DFT results

[GGA-PBE] Al2FeLaO6 in R32, #155 (remark: not the ground state): hole mass (harmonic mean over directions) = 1.267 m_e, largest spin moment on one atom = 3.925 μB